We ran PBE0-D3(BJ) on the gas-phase reaction GaF3(NH2Me) → GaF3 + MeNH2 (remark: this method missed its lab check) and found that its bond dissociation enthalpy (BDE) at 298 K is 165.3 kJ mol⁻¹ and its ΔS(298 K, 1 bar) for the reaction is 147 J/(mol K). When the hafnium-vacancy pair (Hf_{In}–V_{Ga}) in IGZO [P2/m, No. 10] (Ga and Zn ordered in rows, charge -1, spin 1/2, on the In site with 6 O at a mean 2.19 Å, about C1 symmetry, nucleus: Hf with 7 O at 1.97 to 2.41 Å, part of the defect, 4.5 Å from the atom with the most spin) is calculated with r²SCAN on HSE06 geometries (remark: the isotropic part lacks core polarization), the isotropic component of the ¹⁷⁷Hf hyperfine tensor is -0.51 MHz and the b(¹⁷⁷Hf) in A∥ = a + 2b is 0.07 MHz. When antimony replacing a dangling-bond silicon atom back-bonded to three carbon atoms close to the interface of SiO₂ with the polar surfaces of 4H-SiC (4H-SiC(0001) Si-face/SiO₂, interface no. 1, 0.8 Å on the semiconductor side) is calculated with TASK (remark: one site in one model; the same calculation in HSE06 missed its lab check), the trap energy ET − EV for the +1/0 transition, with EV of 4H-SiC is 0.00 eV. We ran PBE0-D3(BJ)//ωB97X-D3(BJ) on the unimolecular decomposition of SiFCl₂Br(g) to SiFClBr(g) and Cl(g) (remark: not checked against measurements) and found that its BDE at 0 K is 4.62 eV. We ran HSE06-D3(BJ)//r²SCAN+rVV10 with a ωB97M-V cluster correction on the etch step (*O)3Si(SH) + HCl(g) → (*O)3SiCl + H2S(g) (HCl replacing SH) on hydroxylated (101) face of α-cristobalite (SiO₂) bearing 4.9 Q³ silanols per nm² (1.63 nm² slab model) (remark: r2SCAN+rVV10 missed its lab check on barriers; a higher saddle may lie on the way; a lower path may exist; the saddle covers only a later part of the step) and found that its energy barrier from the adsorbed reactants to the transition state is 1.21 eV, its energy of the transition state with respect to the infinitely separated reactants is 0.91 eV and its overall Ea (max. rise from any state to a later one, incl. desorption) is 1.24 eV. We ran ωB97M-V//ωB97X-D3(BJ) on the gas-phase reaction Hf(CH3O)(MeCp)2(CH3) + SiH3OH → Hf(OSiH3)(CH3O)(MeCp)(CH3) + MeCpH (second reactant: a molecular model of a lone silanol, in its smallest model; surface modeled: silica; MeCpH: 1-methylcyclopentadiene) (remark: not checked against measurements) and found that its enthalpy of reaction at 298 K is -19.8 kJ mol⁻¹, its reaction Gibbs free energy (T = 100 °C, p = 1 bar) is -36.1 kJ mol⁻¹, its reaction Gibbs free energy (T = 200 °C, p = 1 bar) is -39.3 kJ mol⁻¹, its reaction Gibbs free energy (T = 300 °C, p = 1 bar) is -42.2 kJ mol⁻¹ and its reaction Gibbs free energy (T = 400 °C, p = 1 bar) is -44.9 kJ mol⁻¹. When the gas-phase reaction Co(vtms)(CO)2(NO) → Co(vtms)(CO)(NO) + CO (vtms: vinyltrimethylsilane) is calculated with a collision-limit estimate on ωB97M(2)//PBE0-D3(BJ) (remark: not checked against measurements; the functionals disagree widely; far from the other functionals), the log10 of an upper bound on the high-pressure rate constant in s⁻¹ at 200 °C is -2.2, the log10 of an upper bound on the high-pressure rate constant in s⁻¹ at 300 °C is 1.4 and the log10 of an upper bound on the high-pressure rate constant in s⁻¹ at 400 °C is 3.8. We ran r²SCAN-D4//ωB97X-D3(BJ) on the reaction AsF(g) + e⁻ → As⁺(g) + F⁻(g) + e⁻ (remark: not checked against measurements; an atom's spin-orbit lowering may be too small) and found that its Eth (thermochemical, 0 K) is 10.97 eV. When interstitial copper (Cuᵢ) diffusion in baddeleyite-type hafnium oxide (path: the lowest for long-range travel within one plane, charge +1) is calculated with DFT-PBEsol (remark: not checked against measurements), the migration energy ΔEm is 1.85 eV, the migration volume (positive if pressure raises the barrier) is 6.8 Å^3, the biaxial strain sensitivity of the activation energy for migration, (001) plane, tension positive is -116 meV/% and the dE_m/dε (uniaxial stress ∥ [100], tensile ε > 0) is -31 meV/%. When a chromium atom occupying a cobalt lattice site (Cr_{Co}) in CaF2-type cobalt disilicide is calculated with DFT-r2SCAN (remark: not checked against measurements), the rate of change of the formation energy with uniaxial-stress tensile strain along [100], highest value over orientations is 50 meV/%. We ran r²SCAN+rVV10 on Mo(CO)6 adsorbed on a full inhibitor layer of 1-hexyne (bound by BuCCH → C6H9* + ½ H2; 5.4 per nm²), less one molecule per cell, on clean W(110) surface (slab cell with a surface area of 1.48 nm²) (remark: its electronic state is in doubt) and found that its d(C_mol···H_inh), shortest is 2.57 Å, its precursor Mo height above the top non-hydrogen atom of the undisturbed layer is 2.0 Å and its sum of the Bader net atomic charges over the adsorbed molecule is -0.03 e. We ran DFT-r2SCAN on a gold interstitial (Auᵢ) in aluminum nitride and found that its Bader charge of the Au atom in charge state +2 is 0.04 e, its Bader charge of the Au atom in charge state +1 is -0.16 e, its Bader charge of the Au atom in charge state 0 is -0.74 e and its Bader charge of the Au atom in charge state -1 is -1.22 e. When the reaction CoO(Cp)* → CoO* + (Cp)* on Co(0001) is calculated with harmonic transition-state theory on r²SCAN+rVV10//rev-vdW-DF2 (remark: the same calculation in rev-vdW-DF2 missed its lab check on barriers; the saddle has no imaginary mode on a rigid slab; its magnetic state may differ from rev-vdW-DF2's; the barrier may be far too high, as the path may not begin at the reactant's lowest pose), the log₁₀ of the forward rate constant kf (s⁻¹) at 200 °C is 6.2, the log₁₀ of the forward rate constant kf (s⁻¹) at 300 °C is 7.4, the log₁₀ of the forward rate constant kf (s⁻¹) at 400 °C is 8.2 and the common logarithm of the rate constant of the back reaction in s⁻¹ per site, at 300 °C and unit coverages is 8.1. We ran DFT-r2SCAN on an O atom (bonded to 3 Ga; 3.80 Å from the defect) at an O vacancy holding one H (charge -1; as H on metal; the missing O was bonded to 3 Ga; nearest metals Ga at 2.1 Å, Ga at 2.2 Å, Ga at 2.3 Å, Ga at 3.1 Å and Ga at 3.7 Å) in amorphous oxide of In and Ga in the atomic ratio 1:5 (remark: not checked against measurements; a learned potential made the glass; metals trap two of the electrons, and in HSE06 such forms are almost never as stable as charge +1; includes a lasting rearrangement of the glass; without the cell's charged background, about 0.2 eV higher per unit of positive charge; with the core hole its sign may differ) and found that its initial-state chemical shift of the O 1s binding energy from its mean in the defect-free film is 0.07 eV and its change in the atom's initial-state O 1s binding energy on introducing the defect is 0.20 eV. We ran harmonic transition-state theory on r²SCAN+rVV10//rev-vdW-DF2 on the reaction Mo(cyclo[CCHCHCHCH])* → Mo* + cyclo[CCHCHCHCH]* on Mo(110) (remark: the same calculation in rev-vdW-DF2 missed its lab check on barriers; the saddle has no imaginary mode on a rigid slab) and found that its log₁₀ of the forward rate constant kf (s⁻¹) at 200 °C is 10.6, its log₁₀ of the forward rate constant kf (s⁻¹) at 300 °C is 10.9, its log₁₀ of the forward rate constant kf (s⁻¹) at 400 °C is 11.1 and its common logarithm of the rate constant of the back reaction in s⁻¹ per site, at 300 °C and unit coverages is 10.2. When a chromium interstitial (Crᵢ) in cubic scandium oxide is calculated with DFT-HSE06 (remark: a lower state may be missing; less sure for a partly filled d or f shell; a charge may not be stable; the carriers may be the host's own; the host's gap may be too narrow; this method missed its lab check), the (+4/+3) defect level above the top of the valence band is 0.25 eV and the (+4/+3) defect level below the bottom of the conduction band is 5.46 eV. We ran RPBE on the (011) twin boundary in MnP-type NiSi with interstitial O (Γ = 1/0.66 atoms/nm²) (remark: not checked against measurements) and found that its change in Griffith work of interfacial separation per solute atom (Rice-Wang, negative if embrittling), solute at the energetically preferred site on either fracture surface is -2.63 eV. We ran r²SCAN + SOC + Boltzmann transport with a constant mean free path on Zr₂Be₁₇ [R3̄m, No. 166] (r²SCAN geometry) (remark: the same calculation in r2SCAN missed its lab check) and found that its 1/(e·abs(mean RH)) at 295 K is 5.63 ×10²² cm⁻³ and its Hall-effect mobility at 295 K per nm of carrier mean free path is 0.605 cm2/V·s. We ran RPBE on rescaled r²SCAN geometries on a free-standing (100) slab, 1.1 nm thick, of cobalt monosilicide [P2₁3, No. 198] (thickness: 20 atomic layers, both terminations: Co/Si, cut 0.87 Å above the next Co/Si layer, top-face adsorbate: F (ordered, 5.2 atoms/nm²), T: 300 K, current: in-plane <100> axis of higher conductance) (remark: not checked against measurements; functionals differ widely on its moments) and found that its ballistic conductance per width G/W at -0.2 eV relative to the Fermi level is 4.43 G₀/nm, its ballistic conductance per width G/W at -0.1 eV relative to the Fermi level is 3.77 G₀/nm, its ballistic conductance per width G/W at +0.1 eV relative to the Fermi level is 4.02 G₀/nm and its ballistic conductance per width G/W at +0.2 eV relative to the Fermi level is 3.77 G₀/nm. When SiCl₃N(CH₃)₂* → SiCl₂N(CH₃)₂* + Cl* on the Si-terminated NbSi₂(101̄2) surface is calculated with rev-vdW-DF2 (remark: this method missed its lab check), the Ea from the adsorbed reactant is 0.49 eV and the transition-state level on the energy profile, with the gas-phase reactant as zero is -0.22 eV. We ran r²SCAN ΔSCF on r²SCAN+rVV10 geometries on a C atom (in CH3O3S, which has no bond to the surface; bonded to 3 H and S) of reacted MeSO3H (split into CH3O3S (with no bond to the surface) and H (on O)) on hydroxylated alpha-phase Al₂O₃ (0001) with 15.3 × 10¹⁴ bridging OH groups per cm² (0.73 nm⁻² coverage) (remark: its lab check passed, but had no case like this; other products may be lower) and found that its C 1s core-electron binding energy (CEBE) from the adsorbate-free substrate's vacuum level on a scale anchored to one measured line is 290.07 eV. When the nitrogen-vacancy pair (N_{O}–V_{O}) in tetragonal germanium dioxide (charge +2, spin 1/2, about C2v symmetry, nucleus: Ge with 4 O at 1.76 to 1.88 Å and 1 N at 1.86 Å, 1.86 Å from the atom with the most spin, mean of 2 alike) is calculated with DFT-HSE06 (remark: the isotropic part lacks core polarization), the smallest-magnitude principal value of the ⁷³Ge hyperfine tensor is 21.8 MHz, the intermediate-magnitude principal value of the ⁷³Ge hyperfine tensor is 22.1 MHz and the largest-magnitude principal value of the ⁷³Ge hyperfine tensor is 23.4 MHz. When the aqueous cleavage of the Si-O bond of Si(OSiH3)2(OH)-OSiH3 (a cluster model of SiO2) by OH⁻ with N(CH3)4⁺ (3 further explicit waters, etchant at 1 mol/L, its parts already together, associative path) is calculated with ωB97M-V/SMD//B3LYP-D4 (remark: this method missed its lab check), the gas-phase ΔEel part of the activation Gibbs energy at 25 °C is 103.1 kJ mol⁻¹, the continuum solvation contribution to ΔG‡ at 25 °C is -51.1 kJ mol⁻¹, the ZPE correction to the activation free energy at 25 °C is 1.8 kJ mol⁻¹, the thermal contribution to the activation enthalpy (excluding zero-point energy) at 25 °C is -6.5 kJ mol⁻¹ and the −TΔS‡ at 25 °C is 16.7 kJ mol⁻¹. We ran rev-vdW-DF2 on F in place of one Ni atom 1.4 Å below the Al-terminated NiAl(100) surface (F relaxes off the site) (remark: this method missed its lab check on pure metals; metastable, as the impurity lies over 1 eV lower away from the site) and found that its segregation energy E_seg with respect to the same type of site at a depth of 4.3 Å (negative if this site is favoured) is -0.14 eV.